Computed values

- Ni3Au (I4/mmm): r2SCAN (remark: doubtful) volume 12.3 Å³ per atom